First-principles data

WCu (space group P4/nmm)
functional: EAM (force field)
remark: doubtful: it relaxed to a cell whose proportions differ from the given one's by over 8%
cell volume per atom: 15 Å3/atom

Sr2PbTiO6 (space group Amm2)
functional: DFT (PBE)
average nearest-neighbor distance: 2.076 Å
a: 8.086 Å